Computed values

formula & system & functional & remark & ionisation energy change ΔIE from the bare film (bulk band-edge reference, two-face average) [eV] \\
\hline
freestanding ZrO$_{2}$ membrane with (100) faces and 6 cation layers, derived from the polar oIII polymorph (Pca2_1) & P ∥ c, 2 × (O → NH) per face, 26 Å² cell & HSE06 on r²SCAN+rVV10 geometries & not checked against measurements; the bare film is only metastable; sensitive to the arrangement of H & -1.96 \\